DFT results

Task: estimate the r²SCAN result for an O atom (bonded to 4 In; 2.97 Å from the defect) at an O vacancy (charge 0; the missing O was bonded to 2 In and 1 Ga; nearest metals In at 2.4 Å, In at 2.5 Å, Ga at 3.1 Å, Ga at 3.4 Å and In at 3.5 Å) in low-density amorphous InGaZnO4 (5.24 g/cm³) (remark: such values missed their lab check; a learned potential made the glass).
Answer: quadrupole coupling C_Q of ¹⁷O -2.69 MHz and field-gradient asymmetry η 0.83